TASK gives an O dangling bond (backed by one Si) with added F near the interface of SiO2 on the polar faces of 4H-SiC (3.3 Å into a-SiO2 from interface 1, SiO2/4H-SiC(0001) (Si face)) (remark: one site in one model; a lower structure may be missing; the passivant doesn't stay bonded at the defect; the defect moves or rebonds away from this site; its depth differs with its charge; the same calculation in HSE06 missed its lab check) a +1/-1 trap level above the valence band edge of 4H-SiC of 0.72 eV and a -1/-2 trap level above the valence band edge of 4H-SiC of 2.64 eV.